OsAl (Pm-3m, No. 221), Sn in solid solution, rich limits set by the pure elements or spontaneous vacancies, ignoring other compounds by DFT (r2SCAN) (remark: this method missed its lab check; this route is in doubt) => equilibrium activation energy Q for diffusion via Os vacancies in the Os-rich limit, measured from its lowest-energy site 4.52 eV, Q (V_Al mechanism, equilibrium, Os-rich, from the most stable site) 6.00 eV, Q (V_Os mechanism, equilibrium, Al-rich, from the most stable site) 3.43 eV, equilibrium activation energy Q for diffusion via Al vacancies in the Al-rich limit, measured from its lowest-energy site 8.44 eV
the first transition state in the aqueous cleavage of the Ge-Ge bond of Ge(GeH3)2(OH)-GeH3 (a cluster model of germanium) by NH2O⁻, 3 further explicit waters, etchant at 1 mol/L, associative path; at this point: Ge-O forms and H transfer by ωB97M-V/SMD//B3LYP-D4 => WBI of the Ge–Ge bond to the leaving group 0.96, intrinsic atomic orbital (IAO) charge on the Ge center 0.46 e, IAO partial charge of the leaving germanium atom 0.26 e, Wiberg bond order of the Ge–O bond being formed 0.12
Mg substituting for one Si atom at a depth of 0.4 Å in Si-terminated ZrSi2(021), axes c < a < b by RPBE on rescaled rev-vdW-DF2 geometries (remark: the same calculation in rev-vdW-DF2 missed its lab check on pure metals) => E_f(Mg_Si) with respect to solid Mg and Si 0.53 eV, segregation energy E_seg with respect to the same type of site at a depth of 5.3 Å (negative if this site is favoured) -0.67 eV
TiF4 adsorbed at the bare (100) face of cubic TaN, distorted, coverage 0.65 per nm², intact by vdW-DF2 (remark: the same calculation in r2SCAN+rVV10 missed its lab check; the clean slab has a lower form in this method; the thin slab distorts; the surface is metastable, as it has a lower form) => Ead (negative values indicate attraction to the surface) -3.00 eV